According to HSE06+D3, InSb3S2Te4 (Pm) (-1% biaxial strain in the (001) plane) has a mean atomic volume of 30.0 Å³/atom.